Computed values

With HSE, we obtain for BaIr2O6 in R3, rhombohedral an ε∞ of 12.0, a refractive index (RI) of 3.47, a birefringence of 0.454, a sub-gap reflectivity R of 0.305 and an electronic part of the polarisability (αel) of 26.1 Å³ per formula unit.